Simulation summary

Calculations on the reaction Hf(NMe2)4 → Hf(NMe2)3* + NMe2* (Hf(NMe2)4 = tetrakis(dimethylamido)hafnium) at a full inhibitor layer of butanal (bound by butanal → C4H7O* + ½ H2; 6.1 per nm²) on clean (0001) surface of cobalt (supercell area 1.47 nm², p_gas = 10 Pa) with transition-state theory on r2SCAN+rVV10 (remark: not checked against measurements; a structure isn't fully relaxed; from a constrained structure, not a true saddle; the final products' energy is unknown; with estimated vibrations) yield a lg(r_net / s⁻¹) per site, competing pathways excluded, T = 150 °C of -68.9, a lg(r_net / s⁻¹) per site, competing pathways excluded, T = 250 °C of -56.8 and a lg(r_net / s⁻¹) per site, competing pathways excluded, T = 350 °C of -48.5.
Calculations on the reaction [C4H9S]* + Hf(NMe2)4 → NMe2* + [C4H9S]Hf(NMe2)3 (Hf(NMe2)4 = tetrakis(dimethylamido)hafnium) at a full inhibitor layer of butanethiol (bound by BuSH → C4H9S* + H*; 4.4 per nm²) on bare NiSi(010) surface, indexed in Pnma with b as the shortest axis (simulation cell cross-section 1.13 nm²) with rev-vdW-DF2//r2SCAN+rVV10 (remark: not checked against measurements; from a constrained structure, not a true saddle; the slab has a lower form) yield a ΔE‡ relative to the separated reactants of 3.80 eV.
With r2SCAN+rVV10, we obtain for the reaction Mo(CO)5* + H2 → Mo(CO)5(H2) (which leaves the surface) on methylated amorphous SiO2 (a model of SiOCH), with 2.8 Si-CH3 and 1.4 OH per nm², carrying the product of Mo(CO)6 → Mo(CO)5* + CO (1.45 nm² cell) (remark: one patch of a glass that a learned potential made; the slab may have a lower form) a Mo–H separation at the saddle point for the bond that forms of 2.82 Å, a dTS(Mo–O) of the bond cleaved in the reaction of 3.10 Å, a TS imaginary frequency (lower bound) of 137 cm^-1 and a ΔE_ZPE of the transition state with respect to the isolated reactants of 0.07 eV.
Calculations on the reaction Hf(NEtMe)4 → Hf(NEtMe)3* + NEtMe* (Hf(NEtMe)4 = tetrakis(ethylmethylamido)hafnium) on non-crystalline HfO2 with 6.7 surface OH groups per square nanometer (supercell area 1.19 nm², p_gas = 10 Pa) with transition-state theory on rev-vdW-DF2//r2SCAN+rVV10 (remark: this method missed its lab check on sticking probabilities; crowded by its periodic images; includes a rearrangement of the surface; one patch of a glass that a learned potential made; with estimated vibrations) yield a decadic logarithm of the rate coefficient in s⁻¹ for reaction out of the adsorbed state at 250 °C of -1.2.